Simulation summary

ordered Hf0.5Zr0.5O2 [Pc], La_{Hf}-Al_{Zr} pair, polar orthorhombic, layer-by-layer Hf/Zr ordering on (001), defect charge -2 by r²SCAN (remark: such values missed their lab check) -> O 1s XPS binding energy shift from the pristine host (initial-state approximation, one atom 1.1 Å away from the defect center) -0.81 eV, O 1s XPS binding energy shift from the pristine host (initial-state approximation, one atom 1.7 Å away from the defect center) -0.21 eV, O 1s XPS binding energy shift from the pristine host (initial-state approximation, one atom 2.6 Å away from the defect center) -0.54 eV, O 1s XPS binding energy shift from the pristine host (initial-state approximation, one atom 2.7 Å away from the defect center) -0.42 eV, O 1s XPS binding energy shift from the pristine host (initial-state approximation, one atom 3.0 Å away from the defect center) -0.71 eV, initial-state O 1s core-level shift (CLS, binding-energy scale) from the perfect lattice for one atom in the shell 3.1 Å from the defect center, ranked 3rd of the shell's 3 site classes by decreasing value -0.78 eV
cubic yttrium oxide [Ia-3], H_{i}-Vac_{O} pair, in the q = +1 charge state by r²SCAN (remark: such values missed their lab check; the H fills the vacancy) -> O 1s XPS binding energy shift from the pristine host (initial-state approximation, one atom 2.8 Å away from the defect center) 0.41 eV, initial-state O 1s core-level shift (CLS) in binding energy vs. pristine bulk, mean over 3 atoms 2.9 Å from the defect centre 0.39 eV, O 1s XPS binding energy shift from the pristine host (initial-state approximation, one atom 3.1 Å away from the defect center) 0.38 eV, O 1s XPS binding energy shift from the pristine host (initial-state approximation, one atom 3.4 Å away from the defect center) 0.29 eV, initial-state O 1s core-level shift (CLS) in binding energy vs. pristine bulk, mean over 3 atoms 3.5 Å from the defect centre 0.30 eV, initial-state O 1s core-level shift (CLS) in binding energy vs. pristine bulk, mean over 2 atoms 3.7 Å from the defect centre 0.28 eV
monoclinic zirconia [P2_1/c], Vac_{O}-La_{Zr} pair, charge state -1, at the O site coordinated by 3 Zr at 2.05–2.16 Å by r²SCAN (remark: such values missed their lab check) -> O 1s BE(defective) − BE(pristine), initial state only, 2-atom mean for the lower-valued of 2 kinds of site at 3.3 Å from the defect centre -0.43 eV, initial-state chemical shift of the oxygen 1s binding energy, referenced to the perfect lattice, for the atom with the higher value of 2 distinct kinds lying 3.3 Å from the centre of the defect -0.14 eV, O 1s XPS binding energy shift from the pristine host (initial-state approximation, one atom 3.4 Å away from the defect center) 0.01 eV, O 1s XPS binding energy shift from the pristine host (initial-state approximation, one atom 3.9 Å away from the defect center) -0.05 eV, O 1s XPS binding energy shift from the pristine host (initial-state approximation, one atom 4.9 Å away from the defect center) -0.33 eV
hexagonal La2O3 [P-3m1], Y on La's site next to a vacancy of O, charge 0, on the O site with 6 La at 2.73 Å by r²SCAN (remark: such values missed their lab check) -> initial-state O 1s core-level shift (CLS) in binding energy vs. pristine bulk, mean over 2 atoms 2.3 Å from the defect centre 0.01 eV, initial-state O 1s core-level shift (CLS) in binding energy vs. pristine bulk, mean over 2 atoms 3.1 Å from the defect centre -0.02 eV, O 1s XPS binding energy shift from the pristine host (initial-state approximation, one atom 3.2 Å away from the defect center) -0.05 eV, O 1s XPS binding energy shift from the pristine host (initial-state approximation, one atom 3.3 Å away from the defect center) 0.00 eV, O 1s XPS binding energy shift from the pristine host (initial-state approximation, one atom 3.6 Å away from the defect center) 0.02 eV, O 1s XPS binding energy shift from the pristine host (initial-state approximation, one atom 3.7 Å away from the defect center) 0.00 eV
monoclinic HfO2 [P21/c], Si on Hf's site next to interstitial Cu, charge +3 by r²SCAN (remark: such values missed their lab check) -> initial-state O 1s core-level shift (CLS) in binding energy vs. pristine bulk, mean over 2 atoms 1.3 Å from the defect centre 2.34 eV, O 1s XPS binding energy shift from the pristine host (initial-state approximation, one atom 2.2 Å away from the defect center) 0.14 eV, O 1s XPS binding energy shift from the pristine host (initial-state approximation, one atom 2.5 Å away from the defect center) 1.03 eV, O 1s XPS binding energy shift from the pristine host (initial-state approximation, one atom 2.6 Å away from the defect center) 1.22 eV, O 1s XPS binding energy shift from the pristine host (initial-state approximation, one atom 2.7 Å away from the defect center) 0.99 eV, initial-state O 1s ΔBE referenced to the defect-free host (1 atom, distance to defect center 2.9 Å, algebraic minimum over 2 nonequivalent sites at that distance) 1.88 eV